Simulation summary

gaseous IF7, name: iodine heptafluoride by CCSD(T)//ωB97X-D3(BJ) (remark: not checked against measurements; a large triples correction) => ionization energy without geometry relaxation 14.39 eV
Ca-doped rutile TiO2 with 1 Ca replacing Ti and 2 interstitial H per 16 formula units, stress-free P1 structure, lowest-energy arrangement identified by r2SCAN+rVV10 (remark: not checked against measurements; the rutile cell can't hold a distortion that may lower it) => average Ti–ligand bond length 1.947 Å, shortest Ti–ligand distance 1.809 Å, effective coordination number of Ti 5.6, largest Ti displacement magnitude u_max from ideal positions 0.23 Å, average Ca–ligand bond length 2.222 Å, shortest Ca–ligand distance 2.195 Å
H-Si(110) surface with each top Si atom singly terminated, etch step H(g) → H (on the site's own Si), with the surface's Si-Si (the named bond) parted (the first reaction of H• near the Si-Si back bond of (*Si)(*SiH)SiH2; once the site has reacted with 1 H2), supercell cross-section 1.25 nm² by r2SCAN+rVV10 => dipole change Δμ per cell along the outward surface normal (adsorbed-product state minus starting surface) -0.03 e Å
P21/c HfO2 with 6.25% of the cations replaced by Sr, charge-balanced by O vacancies at 3.12% site concentration, stress-free, Hf30Sr2O62 SQS supercell, one configuration by DFT-HSE06 (remark: not checked against measurements) => calculated bandgap energy (counting any defect levels) 5.1 eV
amorphous Ga-Zn oxide (Ga:Zn = 1:1), Ga atom (bonded to 4 O; to 5 O without the defect; 3.67 Å from the defect) at interstitial H (charge +1; as a hydroxyl; nearest metals Zn at 2.4 Å, Zn at 2.4 Å, Zn at 2.5 Å, Ga at 2.6 Å and Ga at 2.7 Å) by HSE06 on r2SCAN geometries (remark: such values missed their lab check; a learned potential made the glass; includes a lasting rearrangement of the glass) => ⁷¹Ga NMR quadrupolar coupling parameter C_Q 11.6 MHz
polar orthorhombic (Pca21) ZrO2 with Sb on 12.5% of the cation sites and compensating vacancies on 3.12% of the O sites, stress-free, one quasi-random Zr28Sb4O62 cell, single domain, axis 1 the long one and 3 along the polarization as counted from fluorite by DFT-PBEsol (remark: not checked against measurements) => piezoelectric coefficient e31 -1.95 C/m², piezoelectric coefficient e32 -1.95 C/m², piezoelectric coefficient e15 -0.61 C/m², piezoelectric coefficient e24 0.76 C/m²
initially bare CoSi2(111), ending in a Si-Co-Si trilayer, after adsorbing 12.8 F per nm², removal of one surface atom as CoF3(g), 1.10 nm^2 surface supercell by RPBE//r2SCAN+rVV10 (remark: not checked against measurements; a rebuilt layer, which a real surface needn't reach; an upper bound) => lowest removal energy found among the sites, with any ligands supplied by the surface 5.62 eV
a-Ta2O5 with 4.7 OH/nm², reaction O-H* + AlMe2(OiPr) → O-AlMe(OiPr)* + CH4 (first ligand exchange), periodic surface cell, 1.27 nm² by ωB97M-V//r2SCAN+rVV10 (remark: r2SCAN+rVV10 missed its lab check on barriers; one patch of a glass that a learned potential made; the saddle covers only part of the step) => surface reaction barrier from the adsorbed reactant, E_act 0.93 eV, apparent activation energy (TS relative to the separated reactants) -1.68 eV, E_a,rev (from adsorbed products) 2.00 eV
polar orthorhombic (Pca21) ZrO2 with N on 3.12% of the anion sites and F on 3.12% of the anion sites, relaxed lattice, Zr32O60N2F2 simulation cell by DFT-PBEsol => mean strain-clamped static permittivity, electronic plus ionic 25.8, static relative permittivity ε_r along the long axis a at constant strain 22.5, ε_22(0), electronic plus ionic, at fixed strain 27.3, polar-axis (c) static dielectric constant, strain-clamped 27.5
single Re adatom on free-standing monolayer h-BN with an H-terminated six-atom ring vacancy (6 rim atoms, one H each) by rev-vdW-DF2 on r2SCAN+rVV10 geometries (remark: the same calculation in r2SCAN+rVV10 missed its lab check; the path didn't fully converge; a second code binds it more weakly) => penetration transition-state energy vs. free atom -0.14 eV
hydroxylated α-Al2O3(0001), with 15.3 bridging OH per nm², S atom (bonded to O of the surface; accepting 2 H bonds from O) of adsorbed atomic S, coverage 0.73 per nm² by r2SCAN ΔSCF on r2SCAN+rVV10 geometries (remark: not checked against measurements; less sure, as electrons probably drifted into a level that the hole pulls down) => S 2p3/2 core-level shift with respect to S bound to 2 H atoms in gaseous H2S -3.98 eV, electronic relaxation part of the sulfur 2p3/2 XPS shift, referenced to S attached to 2 H in H2S vapour -2.23 eV
β-trisilicon tetranitride, C_Si–P_Si complex, q = -1, point group C1 by PBEsol at r2SCAN's lattice => minimum P-N bond distance at the defect site 1.546 Å, average distance between the defect C atom and 3 neighboring N atoms 1.500 Å
amorphous phase of InGaZnO4 (270 K/ps quench), O atom (neighbours Zn at 1.87 Å (which has 4 O), Zn at 1.94 Å (4 O), In at 2.03 Å (5 O)), quenched structure 3, no defects, broadening of 1 eV, energy axis shifted so the ZnO peak matches experiment by r2SCAN with a full core hole (remark: not checked against measurements; a learned potential made the glass) => O K-edge absorption intensity at the top of peak 1 of 3 (as a cross section) 0.83 Mb, O K-edge XAS peak cross-section (peak 2 of 3) 0.74 Mb, σ_abs at the 3rd of 3 O K-edge peaks 0.74 Mb
homogeneous gas-phase protolytic reaction between SiH2I2 and HI producing SiHI3 and H2 by transition-state theory with Eckart tunneling on PW6B95-D3(BJ)//ωB97X-D3(BJ) (remark: the same calculation in ωB97M-V missed its lab check on rates) => log₁₀[k_∞(100 °C)/(cm³ molec⁻¹ s⁻¹)] -33.7, log₁₀[k_∞(200 °C)/(cm³ molec⁻¹ s⁻¹)] -29.3, log₁₀[k_∞(300 °C)/(cm³ molec⁻¹ s⁻¹)] -26.4, log₁₀[k_∞(400 °C)/(cm³ molec⁻¹ s⁻¹)] -24.3
wurtzite-type Al0.67Sc0.33N with yttrium substituted on 8.33% of the cation sites, (0001)-oriented film at +1% biaxial strain, single Al28Sc16Y4N48 special quasirandom structure by r2SCAN+rVV10 => crystal volume per cation-sublattice site 24.20 Å^3, lattice parameter ratio c/a 1.474, average internal cell parameter u, in units of c 0.4065, mean in-plane stress (tensile positive) 2.3 GPa
α-NbPt3, r2SCAN-relaxed structure, a < c < b by PBEsol + Boltzmann transport with a constant mean free path (remark: the same calculation in r2SCAN missed its lab check; so anisotropic that a polycrystal's value can lie far from the mean) => Hall carrier concentration n_H at 295 K (from the magnitude of the mean R_H) 2.07 ×10²² cm⁻³, carrier Hall mobility normalised to a mean free path of 1 nm at 295 K 2.05 cm²/Vs